Calculated properties

## H6 Os1 Th1 (space group R3̄m, rhombohedral), P = 2 GPa
SevenNet-l3i5 (machine-learned potential) results
lowest ω_opt(Γ) (< 0 if imaginary): 17.16 cm^-1

## Ge1 La1 P1 Ru2 (space group I4mm, tetragonal)
r2SCAN results
lowest ω_opt(Γ) (< 0 if imaginary): 110.4 cm^-1

## Cu3 Mo3 Ru2 (space group Amm2, orthorhombic)
PET-MAD-S 1.6 (machine-learned potential) results
lowest ω_opt(Γ) (< 0 if imaginary): 16.47 cm^-1

## Sn6SiO8 (space group F-43m), at 10 GPa
HSE06 results
lowest ω_opt(Γ) (< 0 if imaginary): -100.4 cm^-1

## Ba3MoO6 (space group C2/m)
MACE-MPA-0 (machine-learned potential) results
lowest ω_opt(Γ) (< 0 if imaginary): 61.85 cm^-1

## S1 Sc2 (space group P3̄m1, trigonal)
PET-MAD-S 1.6 (machine-learned potential) results
lowest ω_opt(Γ) (< 0 if imaginary): 131.4 cm^-1

## ferroelectric lithium metatantalate (space group R3c, rhombohedral), -0.8% (101̄0) biaxial strain
PBEsol results
lowest ω_opt(Γ) (< 0 if imaginary): 139.1 cm^-1
average high-frequency dielectric constant: 5.117
polarization-averaged long-wavelength refractive index: 2.262
measured: unstrained LiTaO3 (R3c): electronic permittivity 4.5 (single crystal, in the basal plane, 300 K, infrared reflectivity fit), refractive index 2.175 (single crystal, at 589 nm)

## Mg1 Na2 Se4 Sn1 (space group I4̄, tetragonal), P = 1 GPa
HSE06 results
lowest ω_opt(Γ) (< 0 if imaginary): 55.00 cm^-1

## Cu1 In1 (space group P6₃/mmc, hexagonal), uniaxial strain ε = +1.5% along [11̄00]
PBEsol results
lowest ω_opt(Γ) (< 0 if imaginary): 106.0 cm^-1

## NaBi2TaO6 (space group R3), -3% biaxial strain in the (10-10) plane
PBEsol results
lowest ω_opt(Γ) (< 0 if imaginary): 84.97 cm^-1
average high-frequency dielectric constant: 5.716
polarization-averaged long-wavelength refractive index: 2.391

## ZnIn2TiO6 (space group R3), -4.5% uniaxial strain along [0001], other dimensions held
PBEsol results
lowest ω_opt(Γ) (< 0 if imaginary): 126.0 cm^-1
average high-frequency dielectric constant: 5.550
polarization-averaged long-wavelength refractive index: 2.356
birefringence Δn (ne − no): -0.158

## Co4 Cu1 Nb3 (space group I4/mmm, tetragonal), constrained to the Nb₃Ru₄Cu lattice
PBEsol results
lowest ω_opt(Γ) (< 0 if imaginary): 43.19 cm^-1